Task: estimate the HSE06+D3(BJ) result for C11H20N2O3 (P1) (remark: doubtful).
Answer: hole conductivity effective mass (directional harmonic mean) 3.962 mₑ

Q: What does HSE06+D3 give for C8H6Te2 (P2_1/c) (remark: doubtful)?
A: The hole conductivity effective mass (directional harmonic mean) is 1.468 mₑ.